Formula & Symmetry & Case & Theory & Remark & Valence band maximum below the vacuum level [eV] \\
\hline
gallium selenide & - & As at the Se position (AsSe) in a sheet, 1-in-18 replacement & PBE0@PBE & - & 6.2 \\
I2S2Zr & C2/m, no. 12 & sheet, number of layers: 1 & r2SCAN+D3(BJ)-ATM & - & 6.4 \\
As2GaK2Na & - & (010) film, approximately 7 Å thick & PBEsol+D3(BJ) & - & 2.3 \\
(110) F4LiMn surface & P2_1/c, no. 14 & 8.5-Å-thick slab & LDA+U & - & 7.8 \\
MgNi3F8 & R-3m & sheet, 1 layer & r2SCAN+rVV10 & - & 7.9 \\
Ruddlesden-Popper Ba2ZrO4 & I4/mmm & (100) surface, 4.2 Å film & DFT-HSE06 & - & 4.7 \\
indium(III) telluride & P1, no. 1 & sheet, 2 monolayers & rVV10 & doubtful & 5.3 \\
(111) antifluorite potassium polonide surface & - & 9.6-Å-thick slab & DFT-HSE06 & - & 3.9 \\
PoGa2Se4 & I4/m & (100) surface, 11.3 Å film & DFT (LDA) & - & 5.7 \\
(100) Al3In2P5 surface & C2, no. 5 & 8.9-Å-thick slab & DFT-PBEsol & - & 4.7 \\
InAl2PSb2 & P3m1 & (11-20) surface, 10.7 Å film & DFT (LDA) & - & 5.0 \\
(110) rutile molybdenum dioxide surface & P4_2/mnm, no. 136 & 3.5-Å-thick slab & HISS & - & 5.9 \\